With r²SCAN, we obtain for Gd3Pb7 (Cmmm, #65) a N(E) within ~0.2 eV of EF of 0.437 states/eV per atom, a spin polarisation in the vicinity of the Fermi level of -3.45 %, a polycrystalline shear modulus in the Voigt-Reuss-Hill approximation of 25.83 GPa, an aggregate Young's modulus Y (VRH) of 66.87 GPa, a largest on-site spin moment of 7.192 μ_B and a ν_VRH of 0.294.
Calculations on Co3PtNi4 (P4/mmm, #123) with PBEsol yield a N(E) within ~0.2 eV of EF of 1.242 states/eV per atom, a spin polarisation in the vicinity of the Fermi level of -68.98 % and a largest on-site spin moment of 1.714 μ_B.